HISS run on Zr8CuAgGa2 (P422) finished: density of states within about 0.4 eV of the Fermi level = 0.691 states/eV per atom
HISS run on LuScIn4S8 (C2/m) finished: volume = 23.6 Å³ per atom
hybrid DFT (HSE06) run on ordered Ge0.125Si0.875 (R3m) finished: theoretical band gap = 1.11 eV
DFT-PBEsol run on InAl2NAs2 (P3m1) finished: shear modulus (Hill average) = 37.28 GPa, Young's modulus (Hill average) = 97.22 GPa, elastic constant C11 = 138.8 GPa, elastic constant C12 = 56.49 GPa, elastic constant C13 = 47.36 GPa, elastic constant C33 = 164.6 GPa
HSEsol run on ordered Mg0.5Cd0.5S (P4/mmm) finished: volume = 18.6 Å³ per atom
r2SCAN+D4 run on Li2Ca2SbBi (P-6m2) finished: hole mass (harmonic mean over directions) = 0.173 m_e
DFT (r2SCAN) run on CdInGaSe2Te2 (C2), pressurized to 4 GPa finished: lattice constant a = 8.305 Å, lattice constant b = 11.11 Å, lattice constant c = 5.950 Å, density = 5.925 g/cm³, mean distance to the nearest neighbour = 2.514 Å, shortest distance from Ga to its first shell of neighbours = 2.410 Å
DFT-PBEsol run on TiRuRhMg (F-43m) finished: density of states within about 0.2 eV of the Fermi level = 0.630 states/eV per atom, mean Fermi velocity = 4.719 10⁵ m/s, shear modulus (Hill average) = 80.47 GPa, Young's modulus (Hill average) = 210.4 GPa, elastic constant C11 = 296.7 GPa, elastic constant C12 = 124.7 GPa